Computed values

Task: estimate the HSE06 result for a neutral Ru-on-Al antisite defect (site 1 of 6) in Al6Cu2RuW (Amm2, no. 38) (30-atom host supercell).
Answer: N(E) within ~0.4 eV of EF 0.335 states/eV per atom

Task: estimate the rev-vdW-DF2 result for substitutional Au on the Nb site in Cr3Si-type AlNb3 (substituted fraction x = 1/24).
Answer: N(E) within ~0.4 eV of EF 1.054 states/eV per atom

Task: estimate the PBEsol result for substitutional Cd on the Au site in A15 AuTi3 (substituted fraction x = 1/16).
Answer: N(E) within ~0.4 eV of EF 1.044 states/eV per atom

Task: estimate the HSE06 result for a neutral Rh vacancy in CoRhV6 (Pm-3, no. 200) (32-atom host supercell).
Answer: N(E) within ~0.4 eV of EF 0.661 states/eV per atom

Q: What does r²SCAN+rVV10 give for a neutral Mo vacancy (site 1 of 3) in Mo3TaS7Te (P3m1, no. 156) (36-atom host supercell)?
A: The N(E) within ~0.4 eV of EF is 0.325 states/eV per atom.

Task: estimate the mTASK result for UMoC2 (Pnma).
Answer: N(E) within ~0.4 eV of EF 0.827 states/eV per atom

Task: estimate the PBEsol result for a neutral O interstitial in TiMo3Se7Te (P1) (24-atom cell).
Answer: N(E) within ~0.4 eV of EF 0.184 states/eV per atom

Q: What does PBEsol give for substitutional In on the Al site in AlLaGe (P63/mmc, no. 194) (substituted fraction x = 1/12)?
A: The N(E) within ~0.4 eV of EF is 0.392 states/eV per atom.

Q: What does r²SCAN+rVV10 give for a neutral B interstitial in SnRu6Hf5 (Immm, no. 71) (24-atom host supercell)?
A: The N(E) within ~0.4 eV of EF is 0.286 states/eV per atom.

Q: What does HISS give for substitutional Ga on the Au site (site 2 of 4) in Sn5Cu2AgAu4 (P3m1, no. 156) (substituted fraction x = 1/12)?
A: The N(E) within ~0.4 eV of EF is 0.312 states/eV per atom.

Q: What does PBEsol give for a neutral Ni-on-Ga antisite (next to 3 Ni and 3 Pd) in La2Pd3NiGa2 (P3m1) (32-atom cell)?
A: The N(E) within ~0.4 eV of EF is 0.574 states/eV per atom.

Q: What does r²SCAN+rVV10 give for a neutral Si vacancy in CoSc2Si2 (P4/mbm, no. 127) (30-atom host supercell)?
A: The N(E) within ~0.4 eV of EF is 0.742 states/eV per atom.

Task: estimate the MS-B86bl result for tetragonal Cu3AsS4.
Answer: N(E) within ~0.4 eV of EF 0.178 states/eV per atom

Q: What does MS-PBEl give for a neutral Cu interstitial in CuInTe2 (R3m) (28-atom cell)?
A: The N(E) within ~0.4 eV of EF is 0.188 states/eV per atom.

Task: estimate the HSE03 result for substitutional In on the Mn site (12-fold site) in ε-Mn4N (substituted fraction x = 1/32).
Answer: N(E) within ~0.4 eV of EF 0.520 states/eV per atom, spin polarisation of the electronic states near the Fermi level -78.04 %, total magnetization of the cell 118.3 μB and largest atomic spin magnetic moment 4.236 μB

Task: estimate the r²SCAN result for a neutral B interstitial in CuRh2Nb (P4/mmm, no. 123) (32-atom host supercell).
Answer: N(E) within ~0.4 eV of EF 0.578 states/eV per atom

Q: What does MS-B86bl give for a neutral Ni vacancy (site 3 of 3) in Al6Ni5Pt (Pmmm, no. 47) (24-atom host supercell)?
A: The N(E) within ~0.4 eV of EF is 0.395 states/eV per atom.

Task: estimate the r²SCAN result for Au3Ag7In2 (P3m1).
Answer: N(E) within ~0.4 eV of EF 0.307 states/eV per atom

Task: estimate the OFR2 result for substitutional Cd on the Cr site in C15 Cr2Nb (Fd-3m, no. 227) (substituted fraction x = 1/16).
Answer: N(E) within ~0.4 eV of EF 0.950 states/eV per atom

Q: What does TM give for Au2Sr4O (I4/mmm, no. 139)?
A: The N(E) within ~0.4 eV of EF is 0.524 states/eV per atom.

Task: estimate the LDA result for substitutional As on the N site (next to 3 Hf and 3 Sc) in Hf2Sc3N4 (C2/m, no. 12) (substituted fraction x = 1/12).
Answer: N(E) within ~0.4 eV of EF 0.342 states/eV per atom

Q: What does PBEsol give for substitutional vanadium on the Pd site in MoSi2-type PdTi2 (substituted fraction x = 1/9)?
A: The N(E) within ~0.4 eV of EF is 0.916 states/eV per atom, the spin polarisation of the electronic states near the Fermi level is -4.58 %, the total magnetization of the cell is 1.32 μB and the largest atomic spin magnetic moment is 0.786 μB.

Q: What does PBEsol give for a neutral Ba vacancy (site 2 of 3) in CoMn2Ba3O9 (R3m, no. 160) (30-atom host supercell)?
A: The N(E) within ~0.4 eV of EF is 0.524 states/eV per atom, the spin polarisation of the electronic states near the Fermi level is -30.93 % and the largest atomic spin magnetic moment is 2.263 μB.

Q: What does optPBE-vdW give for substitutional Cd on the Mg site (site 1 of 2) in RhMg2Sr (R3m, no. 160) (substituted fraction x = 1/16)?
A: The N(E) within ~0.4 eV of EF is 0.498 states/eV per atom.